Calculated properties

r²SCAN+rVV10 predicts that rhombohedral KNa2ScI6 in R3, #146 has a V_zz(K) of 0.174 ×10²¹ V/m², an EFG asymmetry parameter η at the K site of 0.00, an absolute value of eQV_zz/h at the potassium nucleus of 0.254 MHz, a max. NQR freq. (K) of 0.127 MHz, a V_zz(Sc) of -0.156 ×10²¹ V/m² and an EFG asymmetry parameter η at the Sc site of 0.00.

r²SCAN+rVV10 gives NaLa2AgSe4 in P2/m a V_zz(Na) of 0.20 ×10²¹ V/m², an EFG asymmetry parameter η at the Na site of 0.32, an absolute value of eQV_zz/h at the sodium nucleus of 0.509 MHz, a max. NQR freq. (Na) of 0.259 MHz, a V_zz(Ag) of 1.10 ×10²¹ V/m² and an EFG asymmetry parameter η at the Ag site of 0.64.

r²SCAN+rVV10 predicts that orthorhombic EuYbInS4 in Pnma, #62 has a V_zz(Eu) of 1.96 ×10²¹ V/m², an EFG asymmetry parameter η at the Eu site of 0.54, an absolute value of eQV_zz/h at the europium nucleus of 42.8 MHz, a max. NQR freq. (Eu) of 12.2 MHz, a V_zz(In) of -5.66 ×10²¹ V/m² and an EFG asymmetry parameter η at the In site of 0.45.

r²SCAN+rVV10 gives trigonal HgGaSeBr in P3m1, #156 a V_zz(Br) of 48.8 ×10²¹ V/m², an EFG asymmetry parameter η at the Br site of 0.00, an absolute value of eQV_zz/h at the bromine nucleus of 365 MHz and a max. NQR freq. (Br) of 182 MHz.

DFT (r2SCAN) gives rhombohedral Hf8C4ON3 in R-3m, #166 a V_zz(O) of -0.70 ×10²¹ V/m², an EFG asymmetry parameter η at the O site of 0.00, an absolute value of eQV_zz/h at the oxygen nucleus of 0.431 MHz, a max. NQR freq. (O) of 0.129 MHz, a V_zz(N) of -0.62 ×10²¹ V/m² and an EFG asymmetry parameter η at the N site of 0.68.

r²SCAN+rVV10 gives rhombohedral Na2CeI6 in R-3, #148 a V_zz(Na) of 0.038 ×10²¹ V/m², an EFG asymmetry parameter η at the Na site of 0.00, an absolute value of eQV_zz/h at the sodium nucleus of 0.095 MHz, a max. NQR freq. (Na) of 0.047 MHz, a V_zz(Ce) of -0.94 ×10²¹ V/m² and an EFG asymmetry parameter η at the Ce site of 0.00.

DFT (r2SCAN) predicts that monoclinic FeNi3Rh2 in C2/m, #12 has a V_zz(Fe) of 3.81 ×10²¹ V/m², an EFG asymmetry parameter η at the Fe site of 0.39, a V_zz(Rh) of -1.19 ×10²¹ V/m² and an EFG asymmetry parameter η at the Rh site of 0.02.

r²SCAN+rVV10 predicts that tetragonal AgCuZnSiTe4 in I-4, #82 has a V_zz(Ag) of -1.63 ×10²¹ V/m², an EFG asymmetry parameter η at the Ag site of 0.00, a V_zz(Cu) of -1.54 ×10²¹ V/m², an EFG asymmetry parameter η at the Cu site of 0.00, an absolute value of eQV_zz/h at the copper nucleus of 8.18 MHz and a max. NQR freq. (Cu) of 4.09 MHz.

DFT (r2SCAN) predicts that hexagonal SnNbSe2 in P6_3/mmc, #194 has a V_zz(Se) of 4.37 ×10²¹ V/m² and an EFG asymmetry parameter η at the Se site of 0.00.

DFT (r2SCAN) gives tetragonal Ca2Rh3IrP4 in P-4m2, #115 a V_zz(Ca) of 0.31 ×10²¹ V/m², an EFG asymmetry parameter η at the Ca site of 0.71, an absolute value of eQV_zz/h at the calcium nucleus of 0.304 MHz and a max. NQR freq. (Ca) of 0.062 MHz.

r²SCAN+rVV10 predicts that Rb2YPuSe4 in P2/m has a V_zz(Y) of 1.66 ×10²¹ V/m² and an EFG asymmetry parameter η at the Y site of 0.11.

DFT (r2SCAN) gives tetragonal VMo5Cr4 in P4/mmm, #123 a V_zz(V) of 0.88 ×10²¹ V/m², an EFG asymmetry parameter η at the V site of 0.00, an absolute value of eQV_zz/h at the vanadium nucleus of 1.10 MHz and a max. NQR freq. (V) of 0.236 MHz.

r²SCAN+U predicts that trigonal PbUCl6 in P-31c, #163 has a V_zz(Pb) of -1.23 ×10²¹ V/m², an EFG asymmetry parameter η at the Pb site of 0.00, a V_zz(Cl) of 6.90 ×10²¹ V/m², an EFG asymmetry parameter η at the Cl site of 0.37, an absolute value of eQV_zz/h at the chlorine nucleus of 13.6 MHz and a max. NQR freq. (Cl) of 6.97 MHz.

r²SCAN+rVV10 predicts that triclinic C18H12F3NO3 in P-1, #2 has a V_zz(N) of -6.91 ×10²¹ V/m², an EFG asymmetry parameter η at the N site of 0.18, an absolute value of eQV_zz/h at the nitrogen nucleus of 3.42 MHz and a max. NQR freq. (N) of 2.72 MHz.

r²SCAN+rVV10 gives triclinic C19H11BrN2O3 in P-1, #2 a V_zz(Br) of 72.9 ×10²¹ V/m², an EFG asymmetry parameter η at the Br site of 0.09, an absolute value of eQV_zz/h at the bromine nucleus of 544 MHz and a max. NQR freq. (Br) of 272 MHz.

r²SCAN+rVV10 predicts that rhombohedral K3Pu3SbSe8 in R-3m, #166 has a V_zz(K) of -1.23 ×10²¹ V/m², an EFG asymmetry parameter η at the K site of 0.23, an absolute value of eQV_zz/h at the potassium nucleus of 1.80 MHz, a max. NQR freq. (K) of 0.908 MHz, a V_zz(Sb) of -4.20 ×10²¹ V/m² and an EFG asymmetry parameter η at the Sb site of 0.00.